formula	symmetry	system	theory	mean outward shift of the defect site's first shell of neighbours [Å]	largest shift of a host atom [Å]
LaYTl2S4	P2/m	neutral Tl_La defect, 32-atom simulation cell	DFT-r2SCAN	-0.087	0.103
In4GaAlN6	P3	neutral V_N defect (next to 1 Al and 3 In), 36-atom simulation cell	DFT-r2SCAN	-0.035	0.261
ordered Ba0.5Sr0.5GaAl	P4mm	neutral V_Ga defect (site 1 of 2), 24-atom simulation cell	DFT-r2SCAN	-0.096	0.108
TaNb4TiC3	Cm	neutral V_C defect (next to 4 Nb and 2 Ti), 36-atom simulation cell	DFT-r2SCAN	0.015	0.184
La6Sb3As2Te	C2/m	neutral V_La defect (next to 3 As and 3 Sb), 36-atom simulation cell	DFT-r2SCAN	0.112	0.191
Pd6AuSb2	C2/m	neutral Au vacancy, 36-atom cell	DFT-r2SCAN	-0.092	0.422
Ga2AlP3	P3m1	neutral V_Al defect (site 1 of 2), 36-atom simulation cell	DFT-PBEsol	-0.207	0.209
Hf3FeCo2	P-3m1	neutral V_Fe defect, 36-atom simulation cell	DFT-r2SCAN	-0.031	0.039